Simulation summary

Formula  System  Method  Co vacancy formation energy with RPA correction [eV]
L10 CoPt  Vac_Co^× defect  r²SCAN with the RPA's correction  1.64